Calculated properties

Task: estimate the RPBE//rev-vdW-DF2 result for the reaction AlCpI2* → AlI2* + (Cp)* on Al/Co-terminated CoAl(110) (remark: this method puts whole depositions too far uphill; a bond is so stretched that an adsorbate may be little more than its pieces; close to its periodic image, so may depend on the cell's size).
Answer: reaction energy with each species adsorbed separately 0.13 eV

Task: estimate the rev-vdW-DF2//r²SCAN+rVV10 result for the reaction [C6H5N]H* + HfCl4 → [C6H5N]HfCl3* + HCl at a full inhibitor layer of aniline (bound by aniline → C6H6N* + ½ H2; 4.5 per nm²), less one molecule per cell, on bare (100) face of TiN (surface cell area 1.78 nm²) (remark: not checked against measurements).
Answer: net reaction energy with reactants and products at infinite separation 1.18 eV

Task: estimate the optB88-vdW//rev-vdW-DF2 result for dissociation of adsorbed CH3CH2CH3 into adsorbed CH3CH2CH2 and an adsorbed H atom on Si-terminated IrSi(011) (axes b < a < c) (remark: not checked against measurements).
Answer: reaction energy with each species adsorbed separately -0.32 eV

Task: estimate the r²SCAN+rVV10 result for the etch step (*NH)(*O)SiF2 + HF(g) + H2O(g) → (*O)SiF3···*NH2 + H2O(g) (HF adding across the Si-N back bond, with H2O as the proton's relay; once the site has reacted with 1 HF) on amorphous Si2N2O with 1.7 NH2, 3.4 OH and 3.4 NH per nm² (at the Si that starts bonded to F at 1.58, F at 1.60, O at 1.62 and N at 1.68 Å, 1.18 nm² cell) (remark: not checked against measurements; its edge-sharing tetrahedra may be unusually reactive; one patch of a glass that a learned potential made; one site of one small amorphous model; other bonds change too; the surface is metastable, as it has a lower form).
Answer: reaction energy ΔEr (free reactants → free products) -0.83 eV, ΔE (separated reactants → adsorbed products) -1.45 eV and energy required to desorb the volatile reaction product 0.62 eV

Q: What does rev-vdW-DF2 give for the surface reaction BHCl_ads → BH_ads + Cl_ads on single-crystal Ir(111) (remark: not checked against measurements)?
A: The reaction energy with each species adsorbed separately is -0.61 eV.

Task: estimate the optB88-vdW//r²SCAN+rVV10 result for the reaction O-H* + Hf(NMe2)4 → O-Hf(NMe2)3* + HNMe2 (Hf(NMe2)4 = tetrakis(dimethylamido)hafnium) at a full inhibitor layer of 1,2,4-triazole (bound by triazole + OH* → C2H2N3* + H2O; 4.2 per nm²), less one molecule per cell, on amorphous HfO2 with 6.7 OH per nm² (1.19 nm² cell) (remark: not checked against measurements; one patch of a glass that a learned potential made).
Answer: ΔE, separated reactants → adsorbed products -1.83 eV and net reaction energy with reactants and products at infinite separation -1.43 eV

Task: estimate the rev-vdW-DF2 result for *SiCl2F → *SiClF + *Cl on NiSi2(111) (Si-terminated) (remark: not checked against measurements).
Answer: reaction energy with each species adsorbed separately 0.13 eV

Task: estimate the r²SCAN+rVV10//rev-vdW-DF2 result for the surface dissociation step IrI2* + * → IrI* + I* on Al/Ir-terminated IrAl(110) (remark: this method puts whole depositions too far uphill).
Answer: reaction energy with each species adsorbed separately 0.54 eV

Task: estimate the optB88-vdW//rev-vdW-DF2 result for the surface dissociation step RhF2* + * → RhF* + F* on Al/Rh-terminated RhAl(110) (remark: this method puts whole depositions too far uphill).
Answer: reaction energy with each species adsorbed separately 0.19 eV

Task: estimate the RPBE//rev-vdW-DF2 result for decomposition of adsorbed CHCHCC to adsorbed C2H2 and adsorbed C2 on the Mo(110) surface (remark: not checked against measurements).
Answer: reaction energy with each species adsorbed separately -1.10 eV

Task: estimate the r²SCAN+rVV10//rev-vdW-DF2 result for the reaction Ti(C2H5)CpCl2* → TiCpCl2* + C2H5* on Al-terminated Al3Ti(110) (remark: this method puts whole depositions too far uphill; a bond is so stretched that an adsorbate may be little more than its pieces; may include the slab's own magnetism).
Answer: reaction energy with each species adsorbed separately -0.82 eV

Task: estimate the RPBE//rev-vdW-DF2 result for the reaction cyclo[C(CHC)CH(O)CCHCHCH]* + O* → cyclo[C(CHC)CCHCHCCH(O)]* + OH* on Ru(10-15) (remark: not checked against measurements).
Answer: reaction energy with each species adsorbed separately 0.46 eV

Q: What does optB88-vdW//r²SCAN+rVV10 give for the reaction [C11H19O2]* + Ru(tmm)(CO)3 → [C11H19O2]Ru(tmm)(CO)2* + CO (Ru(tmm)(CO)3 = tricarbonyl(trimethylenemethane)ruthenium) at a full inhibitor layer of 2,2,6,6-tetramethyl-3,5-heptanedione (enol) (bound by Hthd + NH2* → C11H19O2* + NH3; 1.7 per nm²), less one molecule per cell, on amorphous Si3N4, surface groups: 4.3 NH2/nm² + 4.3 NH/nm² (surface cell area 1.16 nm²) (remark: not checked against measurements; its edge-sharing tetrahedra may be unusually reactive; one patch of a glass that a learned potential made; the reference layer relaxed to a lower form; the slab has a lower form)?
A: The ΔE, separated reactants → adsorbed products is 0.95 eV and the net reaction energy with reactants and products at infinite separation is 0.97 eV.

Q: What does r²SCAN+rVV10 give for the ligand transfer F* + AlCl(CH3)2 → Cl* + AlF(CH3)2, which hands Cl to a top Al atom (originally bonded to 3 O and 3 F; already with 1 Cl in place of as many F) on (0001) surface of fluorinated α-Al2O3, 15.3 F atoms/nm² (1.37 nm² supercell) (remark: not checked against measurements; a surface atom is also pulled from its site)?
A: The ΔE_rxn (separated reactants → adsorbed products, before desorption) is 0.54 eV.

Task: estimate the r²SCAN+rVV10//rev-vdW-DF2 result for the reaction Ru(EtCp)2* → Ru(cyclo[C(CHCH3)CHCHCHCH])(EtCp)* + H* on Al-terminated RuAl(100) (remark: this method puts whole depositions too far uphill; a bond is so stretched that an adsorbate may be little more than its pieces).
Answer: reaction energy with each species adsorbed separately -0.60 eV

Q: What does rev-vdW-DF2//r²SCAN+rVV10 give for the reaction Mo(PhEt)(PhEt·H)* + H2 → MoH(PhEt)* + PhEt·H2 on amorphous SiO2 with 4.1 OH per nm², carrying the product of O-H* + Mo(PhEt)2 → O-Mo(PhEt)(PhEt·H)* (surface cell area 1.45 nm²) (remark: not checked against measurements; one patch of a glass that a learned potential made; the precursor's own reaction is doubtful; the slab has a lower form)?
A: The ΔE, separated reactants → adsorbed products is 0.52 eV, the net reaction energy with reactants and products at infinite separation is 1.78 eV and the reaction energy for desorption of the gaseous product is 1.26 eV.